Simulation summary

europous carbonate (EuCO3) (No. 11) by r²SCAN+U, with Eu²⁺ and U = 5 eV -> energy position of the first unoccupied 4f state from r²SCAN+U 12.8 eV, highest filled 4f level in r2SCAN+U 2.1 eV
cobaltous hydroxide (Co(OH)2) (No. 36) by r²SCAN+rVV10 -> atomic volume 8 A^3/atom